Simulation summary

Within PBEsol ΔSCF on r2SCAN+rVV10 geometries, a surface Co atom (bonded to 9 Co, and to C and Ga of the adsorbate; 0.2 Å above the adsorbate-free surface's top heavy atom) beside intact adsorbed GaMe3 on bare (0001)-oriented cobalt surface (1.19 nm⁻² coverage) (remark: its lab check passed, but had no case like this; at best metastable, as a reacted form is lower; about the mean of a spin-split line) is found to have a ΔBE(Co 2p3/2) vs. the substrate peak of -0.17 eV.